[transition-state theory on r2SCAN+rVV10] amorphous SiO2 with a methylated surface, used as a model of SiOCH, having 2.8 Si-CH3 and 1.4 OH per square nanometer, reaction O-H* + Ru(tmm)(CO)3 → O-Ru(CO)3(tmm·H)* (Ru(tmm)(CO)3 = tricarbonyl(trimethylenemethane)ruthenium) at a full inhibitor layer of (dimethylamino)dimethyl(3,3,3-trifluoropropyl)silane (bound by SiMe2(C2H4CF3)(NMe2) + H* → SiC5H10F3* + C2H7N; 0.7 per nm²), 1.45 nm² cell, gas at 10 Pa (remark: not checked against measurements; an unconfirmed saddle; includes a rearrangement of the surface; one patch of a glass that a learned potential made; the product can fall back, so it assumes a further step that takes 1 s; the slab may have a lower form; with estimated vibrations): log10 of the net turnover frequency in s⁻¹ at 150 °C, neglecting competing reactions = -20.8, log10 of the net turnover frequency in s⁻¹ at 250 °C, neglecting competing reactions = -19.5, log10 of the net turnover frequency in s⁻¹ at 350 °C, neglecting competing reactions = -18.6
[transition-state theory on optB88-vdW//r2SCAN+rVV10] β-Si3N4(0001) surface with OH and NH densities of 6.0 and 6.0 nm⁻², respectively, reaction O-H* + RuCp2 → O-Ru(C5H5)* + CpH (RuCp2 = bis(cyclopentadienyl)ruthenium), 1.50 nm² cell, gas at 10 Pa (remark: r2SCAN+rVV10 missed its lab check on sticking probabilities; the slab has a lower form): log10 of the net turnover frequency in s⁻¹ at 150 °C, neglecting competing reactions = -15.2, log10 of the net turnover frequency in s⁻¹ at 250 °C, neglecting competing reactions = -11.3, log10 of the net turnover frequency in s⁻¹ at 350 °C, neglecting competing reactions = -8.7, log10 of the net turnover frequency in s⁻¹ at 450 °C, neglecting competing reactions = -7.1
[transition-state theory on optB88-vdW//r2SCAN+rVV10] bare Ru(0001), reaction SiH3(NiPr2) → SiH2(NiPr2)* + H* (SiH3(NiPr2) = (diisopropylamino)silane) at a full inhibitor layer of butanethiol (bound by BuSH → C4H9S* + ½ H2; 5.7 per nm²), 1.57 nm² cell, gas at 10 Pa (remark: not checked against measurements; from a constrained structure, not a true saddle; the final products' energy is unknown; with estimated vibrations): log10 of the net turnover frequency in s⁻¹ at 150 °C, neglecting competing reactions = -57.7, log10 of the net turnover frequency in s⁻¹ at 250 °C, neglecting competing reactions = -46.9, log10 of the net turnover frequency in s⁻¹ at 350 °C, neglecting competing reactions = -39.5
[transition-state theory on HSE06-D3(BJ)//r2SCAN+rVV10] amorphous Al2O3 with 7.2 OH per nm², reaction O-[C3H9Si]* + MoO2Cl2 → O-MoOCl2(O[C3H9Si])* at a full inhibitor layer of chlorotrimethylsilane (bound by SiMe3Cl + H* → SiC3H9* + HCl; 2.7 per nm²), 1.11 nm² cell, gas at 10 Pa (remark: not checked against measurements; one patch of a glass that a learned potential made; the product can fall back, so it assumes a further step that takes 1 s; the slab has a lower form; with estimated vibrations): log10 of the net turnover frequency in s⁻¹ at 250 °C, neglecting competing reactions = -9.3, log10 of the net turnover frequency in s⁻¹ at 400 °C, neglecting competing reactions = -9.9, log10 of the net turnover frequency in s⁻¹ at 550 °C, neglecting competing reactions = -10.7
[transition-state theory on r2SCAN+rVV10] clean (110) surface of tungsten, reaction HfI4 → HfI3* + I* at a full inhibitor layer of 3-hexyne (bound by hexyne → C6H9* + ½ H2; 3.4 per nm²), less one molecule per cell,, 1.48 nm² cell, gas at 10 Pa (remark: not checked against measurements; an unconfirmed saddle; with estimated vibrations): log10 of the net turnover frequency in s⁻¹ at 150 °C, neglecting competing reactions = 4.0, log10 of the net turnover frequency in s⁻¹ at 250 °C, neglecting competing reactions = 3.9, log10 of the net turnover frequency in s⁻¹ at 350 °C, neglecting competing reactions = 3.9